Simulation summary

compound & space group & system & functional & remark & result \\
\hline
β-Si$_3$N$_4$ (0001) with surface densities of 6.0 nm⁻² for NH$_2$ and 6.0 nm⁻² for NH & - & Zr atom (in a molecule with no bond to the surface; bonded to 4 N) of intact adsorbed Zr(NMe2)4, adsorbate coverage of 0.67 per nm² & r2SCAN on r2SCAN+rVV10 geometries & - & initial-state Bader charge of Zr (no core hole) 2.33 e; net Bader charge of the core-ionized zirconium atom, core-hole charge included 2.23 e; change in adsorbate Bader electron population from the ground state to the core-hole state (overestimates electron transfer) 0.07 \\
W(001)/o-Hf$_{0.5}$Zr$_{0.5}$O$_2$/W(001) heterostructure with excess O at an areal density of 6.0 nm⁻² & - & Zr atom (bonded to 6 O at 2.03 to 2.25 Å and 1 F at 2.09 Å; bonded to the added F; 3.2 Å into the orthorhombic Hf0.5Zr0.5O2 from the electrode's outer plane that the polarization points towards) at interstitial F (2.5 Å into the orthorhombic Hf0.5Zr0.5O2 from the electrode's outer plane that the polarization points towards) in a stack & DFT (r2SCAN) & one small model of the interface; the stack has a lower, rebuilt form; includes a wider rearrangement of the stack & ground-state atoms-in-molecules (AIM) charge on Zr 2.68 e; number of screening electrons drawn onto the core-hole atom in states within roughly 1 eV of the Fermi energy 0.60 \\
clean TiN(100) surface & - & Zr atom (in Cl3Zr; bonded to 3 Cl, and to N of the surface) of the adsorbed product of the step ZrCl4 → ZrCl3* + Cl*, adsorbate coverage of 0.86 per nm² & r2SCAN on r2SCAN+rVV10 geometries & the product may have lower forms & initial-state Bader charge of Zr (no core hole) 1.93 e; net Bader charge of the core-ionized zirconium atom, core-hole charge included 1.56 e; change in adsorbate Bader electron population from the ground state to the core-hole state (overestimates electron transfer) 1.26 \\
monoclinic HfO$_2$ & P2$_1$/c & $\mathrm{Zr_{Hf}}$-$\mathrm{Cu_{i}}$, charge -1, atom: Zr with 7 O at 2.12 to 2.30 Å and 1 Cu at 2.58 Å, part of the defect & DFT (r2SCAN) & - & ground-state partial charge on zirconium from Bader analysis 2.43 e \\
interstitial Zr in amorphous W$_4$N & - & relaxed from the largest voids, site-averaged & DFT (r2SCAN) & a learned potential made the glass & Zr Bader charge in the transition state for the lowest-barrier migration hop 1.42 e; V$_{Bader}$(Zr) at the lowest-barrier saddle point 13.1 Å^3; m_Zr at the transition state (TS) of the lowest-barrier hop 0 Bohr magnetons; shortest interatomic distance to Zr at the saddle point of the minimum-barrier jump 2.17 angstrom \\
monoclinic ZrO2 & P21/c & Sc on Zr's site next to a vacancy of O, charge +1, on the O site with 3 Zr at 2.05 to 2.16 Å, atom: Zr with 6 O at 2.03 to 2.16 Å, 2.3 Å from the defect & DFT (r2SCAN) & - & ground-state partial charge on zirconium from Bader analysis 2.62 e; Bader charge difference Δq of Zr (defective minus pristine crystal) -0.04 e \\
silanol-terminated SiO$_2$ (α-cristobalite, (101) face) with 4.9 single ≡Si–OH sites per nm² & - & Zr atom (in C13H17O4Zr; bonded to O and 6 C, and to O of the surface) of the adsorbed product of the step O-Zr(MeCp)2(OMe)* + O3 → O-Zr(MeCp)(OMe)(MeCpO3)* (earlier: Zr(MeCp)2Me(OMe) binds at O-H and loses Me as CH4), adsorbate coverage of 0.61 per nm² & r2SCAN on r2SCAN+rVV10 geometries & the product may have lower forms & initial-state Bader charge of Zr (no core hole) 2.33 e; net Bader charge of the core-ionized zirconium atom, core-hole charge included 2.21 e; change in adsorbate Bader electron population from the ground state to the core-hole state (overestimates electron transfer) 0.21 \\
interstitial Zr in amorphous TiSi & - & relaxed from the largest voids, site-averaged & DFT (r2SCAN) & a learned potential made the glass & Bader charge of Zr at rest 1.14 e; Bader atomic volume of Zr in the relaxed resting position 15.5 Å^3; on-site magnetic moment of zirconium in its relaxed configuration 0 Bohr magnetons; shortest interatomic distance from Zr after relaxation 2.64 angstrom \\